Re(Mo) in V₃W₃Mo in P-1 (substitution level 1/4) was studied in DFT-LDA, where its near-Fermi-level density of states (DOS, window half-width ≈ 0.4 eV) equals 0.692 states/eV per atom. Within MS1, the (100) surface plane of Ni₂CuIn in I4/mmm (7.7 Å thick film) is found to have a near-Fermi-level density of states (DOS, window half-width ≈ 0.2 eV) of 0.635 states/eV per atom. Y₂Pt₂Sn in P4/mbm was studied in r2SCAN+SOC, where its V/N equals 21.9 A^3/atom. Within r²SCAN, ScPdAuZn in F-43m is found to have a near-Fermi-level density of states (DOS, window half-width ≈ 0.4 eV) of 0.457 states/eV per atom. Va(S)⁰ (site 2 of 3) in Mg₃Zn₃S₅Se in Cm (36-atom supercell, elemental reference states) was studied in GGA-PBEsol, where its ΔE_f equals 3.86 eV. Within GGA-PBEsol, CoAl₂S₄ in I4₁/amd (remark: not the ground state) is found to have a largest local spin magnetic moment μ_spin of 2.148 μ_B. Within r²SCAN, Mn substituting for Fe in calcite-type FeBO3 in R-3c (1 in 8) is found to have a calculated widest DOS gap near the Fermi level E_F of 0.879 eV and a calculated E_LUMO − E_HOMO of 0.000 eV. The (11-20) surface plane of VMo₂CrN₄ in P3m1 (5.5 Å thick film) was studied in GGA-PBEsol, where its vacuum work function equals 4.15 eV. Within HISS, TaW₃Mo₄ in Pmmm is found to have a near-Fermi-level density of states (DOS, window half-width ≈ 0.4 eV) of 0.334 states/eV per atom. Within GGA-PBEsol, Y(Mg) in orthorhombic magnesium silicon nitride (substitution level 1/8) (remark: doubtful: differences from other cells or methods may come from unequal k-meshes, smearings or other settings) is found to have a largest local spin magnetic moment μ_spin of 0.192 μ_B. Zr₃Hf₂TiGe₂P in Amm2 was studied in PET-OMAD-S (machine-learned potential), where its shear modulus (VRH average) equals 72.96 GPa, its Hill-averaged Young's modulus equals 183.3 GPa, its maximum phonon frequency at Γ (simulation cell) equals 404.6 cm^-1, its E_mix (ref. Zr₃Ti₃Ge₂P and Zr₃Hf₃Ge₂P, both P-62m) equals 6.749 meV/atom, its ν_VRH equals 0.256 and its aggregate compressional wave velocity V_P equals 5.071 km s⁻¹. A nanosheet of GST124 was studied in GGA-PBEsol (remark: doubtful), where its valence band maximum below the vacuum level equals 5.03 eV. Within HSE, Pt(Ag) (next to 4 Ag and 8 Au) in Au₂Ag₃ in I4/mmm (substitution level 1/15) (remark: doubtful: it includes the strain energy of another functional's geometry) is found to have an energy of substitution of 0.11 eV. Within GGA-PBEsol, VIr₂Co in P4/mmm is found to have a near-Fermi-level density of states (DOS, window half-width ≈ 0.4 eV) of 0.715 states/eV per atom. Within r2SCAN+D3(BJ), Hf2ZrSeTe5 in P3m1 is found to have a cell length a of 3.936 angstrom and a cell parameter along the c axis of 20.04 angstrom. MgCd₂SnO₄ in Amm2 was studied in r2SCAN+D3(BJ), where its cell length a equals 3.710 angstrom, its unit-cell parameter b equals 6.885 angstrom and its cell parameter along the c axis equals 9.254 angstrom.